Computed values

MoSi2 (space group I4/mmm), isolated 1.13 nm thick (110) slab, thickness: 5 atomic layers, top-side adsorbate: ordered H at 5.6 atoms/nm², temperature: 300 K, transport direction: [1-10] / DFT-r2SCAN (remark: not checked against measurements) / ballistic Landauer conductance per width 4.11 G₀/nm / G_ballistic/A 0.281 ×10¹⁵ S/m² / ballistic conductance per unit area relative to bulk 2.50 / bulk-normalized conductivity (CRTA, same τ as bulk) 2.15 / fraction of the adsorbate-free film's ballistic conductance along the same lattice direction 0.735
Co (space group Fm-3m), isolated 0.8 nm thick (111) slab, 4 monolayers, 300 K, transport along [10-1] / r2SCAN on rescaled PBEsol geometries (remark: not checked against measurements; a lower magnetic state may have been missed) / ballistic Landauer conductance per width 13.1 G₀/nm / G_ballistic/A 1.25 ×10¹⁵ S/m² / ballistic conductance per unit area relative to bulk 0.965 / bulk-normalized conductivity (CRTA, same τ as bulk) 0.908 / relative contribution of the majority spin channel to the total ballistic conductance 46 %
Nb (space group Im-3m), isolated 3.05 nm thick (110) slab, 13 monolayers, 300 K, transport along [001] / DFT-r2SCAN (remark: not checked against measurements) / ballistic Landauer conductance per width 67.9 G₀/nm / G_ballistic/A 1.72 ×10¹⁵ S/m² / ballistic conductance per unit area relative to bulk 0.903 / bulk-normalized conductivity (CRTA, same τ as bulk) 0.822
Pd2Si (space group P-62m), isolated 1.12 nm thick (10-10) slab, 14-atomic-layer slab, both surfaces Pd-terminated, unrelaxed spacing of 0.34 Å to the subsurface Si layer, T = 300 K, transport along [1-210] / RPBE on rescaled r2SCAN geometries (remark: not checked against measurements) / ballistic conductance per width G/W at -0.2 eV relative to the Fermi level 5.37 G₀/nm / ballistic conductance per width G/W at -0.1 eV relative to the Fermi level 4.16 G₀/nm / ballistic conductance per width G/W at +0.1 eV relative to the Fermi level 5.35 G₀/nm / ballistic conductance per width G/W at +0.2 eV relative to the Fermi level 5.54 G₀/nm
W (space group Im-3m), isolated 0.22 nm thick (110) slab, conduction along [001] at 300 K, thickness of 1 atomic plane / DFT-r2SCAN (remark: not checked against measurements) / ballistic conductance per width G/W at -0.2 eV relative to the Fermi level 9.49 G₀/nm / ballistic conductance per width G/W at -0.1 eV relative to the Fermi level 9.53 G₀/nm / ballistic conductance per width G/W at +0.1 eV relative to the Fermi level 9.24 G₀/nm / ballistic conductance per width G/W at +0.2 eV relative to the Fermi level 9.18 G₀/nm
Al3Sc (space group Pm-3m), isolated 0.61 nm thick (100) slab, 3 atomic layers thick, Al-terminated top and bottom, top side covered with 6 ordered N adatoms per nm², current in the [010] direction at 300 K / DFT-r2SCAN (remark: not checked against measurements) / ballistic conductance per width G/W at -0.2 eV relative to the Fermi level 4.45 G₀/nm / ballistic conductance per width G/W at -0.1 eV relative to the Fermi level 3.67 G₀/nm / ballistic conductance per width G/W at +0.1 eV relative to the Fermi level 2.84 G₀/nm / ballistic conductance per width G/W at +0.2 eV relative to the Fermi level 2.95 G₀/nm
NiSi2 (space group Fm-3m), isolated 1.24 nm thick (111) slab, 12 atomic planes, both sides ending in Si 0.78 Å above the adjacent Ni plane as cut, ordered O overlayer adsorbed on the upper side at 8 atoms nm⁻², current in the [10-1] direction at 300 K / RPBE on rescaled r2SCAN geometries (remark: not checked against measurements) / ballistic Landauer conductance per width 7.27 G₀/nm / G_ballistic/A 0.446 ×10¹⁵ S/m² / ballistic conductance per unit area relative to bulk 0.749 / bulk-normalized conductivity (CRTA, same τ as bulk) 0.524 / fraction of the adsorbate-free film's ballistic conductance along the same lattice direction 0.826
NTa (space group P-6m2), isolated 1.78 nm thick (10-10) slab, thickness: 14 atomic layers, surfaces: nonequivalent, top termination: Ta, temperature: 300 K, current direction: [1-210] / RPBE on rescaled r2SCAN geometries (remark: not checked against measurements) / ballistic Landauer conductance per width 9.76 G₀/nm / G_ballistic/A 0.421 ×10¹⁵ S/m² / ballistic conductance per unit area relative to bulk 10.2 / bulk-normalized conductivity (CRTA, same τ as bulk) 10.3
MoP (space group P-6m2), isolated 0.48 nm thick (0001) slab, 3 atomic layers thick, P-terminated top and bottom, current in the [1-100] direction at 300 K / PBEsol on rescaled r2SCAN geometries (remark: not checked against measurements; a lower magnetic state may have been missed) / ballistic conductance per width G/W at -0.2 eV relative to the Fermi level 8.28 G₀/nm / ballistic conductance per width G/W at -0.1 eV relative to the Fermi level 7.84 G₀/nm / ballistic conductance per width G/W at +0.1 eV relative to the Fermi level 8.20 G₀/nm / ballistic conductance per width G/W at +0.2 eV relative to the Fermi level 8.15 G₀/nm
Si2W (space group I4/mmm), isolated 0.39 nm thick (001) slab, 3-atomic-layer slab, both surfaces Si-terminated, unrelaxed spacing of 1.29 Å to the subsurface W layer, T = 300 K, transport along [110] / DFT-r2SCAN (remark: not checked against measurements; a lower magnetic state may have been missed) / ballistic conductance per width G/W at -0.2 eV relative to the Fermi level 7.09 G₀/nm / ballistic conductance per width G/W at -0.1 eV relative to the Fermi level 7.68 G₀/nm / ballistic conductance per width G/W at +0.1 eV relative to the Fermi level 7.14 G₀/nm / ballistic conductance per width G/W at +0.2 eV relative to the Fermi level 7.16 G₀/nm
Cu (space group Fm-3m), free-standing 2.32 nm thick (100) film, 13 atomic layers, 300 K, current along [011] / DFT-r2SCAN (remark: not checked against measurements) / ballistic Landauer conductance per width 33.9 G₀/nm / G_ballistic/A 1.13 ×10¹⁵ S/m² / ballistic conductance per unit area relative to bulk 0.963 / bulk-normalized conductivity (CRTA, same τ as bulk) 0.914
Pt (space group Fm-3m), isolated 0.9 nm thick (111) slab, 4 monolayers, 300 K, transport along [1-21] / DFT-PBEsol (remark: not checked against measurements) / ballistic conductance per width G/W at -0.2 eV relative to the Fermi level 21.1 G₀/nm / ballistic conductance per width G/W at -0.1 eV relative to the Fermi level 20.8 G₀/nm / ballistic conductance per width G/W at +0.1 eV relative to the Fermi level 17.8 G₀/nm / ballistic conductance per width G/W at +0.2 eV relative to the Fermi level 16.3 G₀/nm